Within r2SCAN on r2SCAN+rVV10 geometries, a surface Ru atom (bonded to 9 Ru, and to C of the adsorbate; 1.2 Å below the adsorbate-free surface's top heavy atom) beside intact adsorbed HCHO on (2×2)-O_hcp/Ru(0001) at θ_O = 0.25 (coverage 0.99 per nm²) is found to have an atoms-in-molecules (AIM) charge on Ru in the ground state of 0.11 e and a Q_Bader of Ru (final state, incl. core-hole charge) of -0.22 e.